- baddeleyite (zirconium(IV) oxide), lanthanum substitutional on zirconium, charge 0, spin 1/2, about C1 symmetry, nucleus: Zr with 7 O at 2.04 to 2.26 Å, 3.18 Å from the atom with the most spin: HSE06 hybrid DFT (remark: a lower, rearranged state exists; the isotropic part is numerically unsure by about 3 MHz; the isotropic part lacks core polarization) smallest-magnitude principal value of the ⁹¹Zr hyperfine tensor 4.20 MHz, ⁹¹Zr hyperfine interaction tensor eigenvalue of second-largest magnitude 4.30 MHz, ⁹¹Zr principal hyperfine coupling constant of largest magnitude 4.73 MHz